Computed values

| compound | space group | method | remark | mixing enthalpy with respect to P-3m1 Pt₂HgTe₃ and P-3m1 Pd₂HgTe₃ [meV atom⁻¹] |
|---|---|---|---|---|
| PdPtHgTe₃ | C2/m | WC | doubtful: it includes the strain energy of another functional's geometry | 2.785 |